Simulation summary

YAuGe (P6₃mc, no. 186), after r2SCAN structural relaxation
functional: LAK
ρ₀λ product along a (constant mean free path approximation): 117 ×10⁻¹⁶ Ω m²
ρ₀λ product along c (constant mean free path approximation): 330 ×10⁻¹⁶ Ω m²
resistivity scaling figure of merit ρλ (constant-λ approximation, from orientation-averaged σ): 149 ×10⁻¹⁶ Ω m²

clean Si(100)-p(2×2) surface with asymmetric dimers, C atom (bonded to 3 H and Si; one of 3 alike) of intact adsorbed SiHMe3, 0.85 nm⁻² coverage
functional: HSE06 ΔSCF on r2SCAN+rVV10 geometries
remark: its lab check passed, but had no case like this
C 1s binding energy (referenced to the vacuum level of the adsorbate-free surface, calibrated to one measured line): 289.56 eV

reaction Ru(Me-amd)* → Ru* + Me-amd* on Ru/Si-terminated CsCl-type RuSi(110), Me-amd: N,N'-dimethylacetamidinate
functional: r2SCAN+rVV10//rev-vdW-DF2
remark: this method puts whole depositions too far uphill
Δ_rE for separately adsorbed species: 0.12 eV

an adlayer of atomic Cl on Si-terminated TiSi(210) (axes b < c < a), 0.97 nm² cell
functional: optB88-vdW//rev-vdW-DF2
remark: not checked against measurements; at best metastable in rev-vdW-DF2
ΔE_f per adsorbate at 12.3 nm^-2 vs. Cl₂(g), mean: -1.56 eV

β-Si₃N₄(0001) termination carrying 6.0 NH₂ + 6.0 NH per nm², surface N atom (bonded to 2 H and Si, and to Hf of the adsorbate; 0.1 Å above the adsorbate-free surface's top heavy atom) beside the adsorbed product of the step N-Hf(NH2)(NMe2)2* + NH3 → N-Hf(NH2)2(NMe2)* + HNMe2 (earlier: Hf(NMe2)4 binds at N-H and loses NMe2 as HNMe2, then NH3 replaces the grafted group's NMe2 with NH2, releasing HNMe2), 0.67 nm⁻² coverage
functional: PBEsol ΔSCF on r2SCAN+rVV10 geometries
remark: its lab check passed, but had no case like this; the product may have lower forms
N 1s binding energy (referenced to the vacuum level of the adsorbate-free surface, calibrated to one measured line): 402.60 eV
N 1s chemical shift referenced to the substrate's own N 1s line: 2.05 eV

AlN (aluminum nitride) (P6₃mc, no. 186), wurtzite, (0001)[21̄1̄0] shear, all other stress components relaxed
functional: DFT (PBEsol)
true shear stress τ at γ = 21%: 16.9 GPa
true shear stress τ at γ = 24.5%: 17.5 GPa
true shear stress τ at γ = 28%: 17.2 GPa
true shear stress τ at γ = 31.5%: 15.7 GPa

gas-phase EI fragmentation AlCl(NH₂)₂ + e⁻ → [Al(NH₂)₂]⁺ + Cl + 2e⁻
functional: B2GP-PLYP-D3(BJ)//ωB97X-D3(BJ)
remark: not checked against measurements
thermochemical threshold E_th(0 K): 11.80 eV

the reaction Al(N(CH3)2)2(acac)* → Al(N(CH3)2)2* + acac* on Al/Co-terminated CoAl(110), acac: acetylacetonate
functional: optB88-vdW//rev-vdW-DF2
remark: this method puts whole depositions too far uphill
Δ_rE for separately adsorbed species: 0.51 eV

zincblende gallium phosphide, interstitial Mg atom, charge state +2, free-carrier scattering neglected, defect concentration 1 × 10²⁰ cm⁻³
functional: HSE06 (partly with r2SCAN force constants) + T-matrix and Boltzmann transport
remark: the same calculation in r2SCAN missed its lab check on dopants that give free carriers; the defect's scattering is probably a little low
lattice contribution to the thermal conductivity at 200 K: 92.2 W/mK
lattice contribution to the thermal conductivity at 400 K: 48.6 W/mK
lattice contribution to the thermal conductivity at 600 K: 33.3 W/mK

cation-anion co-doped m-HfO₂ (P21/c), La on 6.25% of cation sites, F on 3.12% of anion sites, no applied stress, one SQS realization with cell contents Hf₃₀La₂O₆₂F₂
functional: DFT (PBEsol)
remark: not checked against measurements
smallest pseudocubic lattice constant: 5.154 Å
b_pc (a_pc ≤ b_pc ≤ c_pc): 5.205 Å
longest cell edge in the pseudocubic setting: 5.314 Å

O at an interstitial site in amorphous In-Ga-Zn oxide (In:Ga:Zn = 2:1:3 at. ratio), at a site where it rests at charge 0 as a peroxide ion, with O bonded to In at 2.15 Å, In at 2.27 Å, and O bonded to Zn at 1.93 Å, Zn at 2.07 Å, Fermi level at the conduction band minimum, against ½O2
functional: HISS
remark: a learned potential made the glass; not checked against measurements, and a related check on crystals missed; a single hole may be bound too weakly; one site in one model
formation energy of the defect in the -1 charge state: 0.13 eV

the aqueous cleavage of the Si-Si bond of Si(SiH3)(PH2)(OH)-SiH3 (a cluster model of silicon with phosphorus) by OH⁻, 3 further explicit waters, etchant at 1 mol/L, associative path
functional: ωB97M-V/SMD//B3LYP-D4
remark: this method missed its lab check
gas-phase electronic contribution to the activation free energy at 25 °C: 25.5 kJ/mol
ΔΔG‡_solv (continuum model, 25 °C): 17.9 kJ/mol
zero-point energy contribution to the Gibbs free energy of activation at 25 °C: 2.7 kJ/mol
thermal enthalpy correction to ΔG‡ (excluding ZPE) at 25 °C: -6.5 kJ/mol
ΔG‡ − ΔH‡ at 25 °C (entropic term, −TΔS‡): 18.4 kJ/mol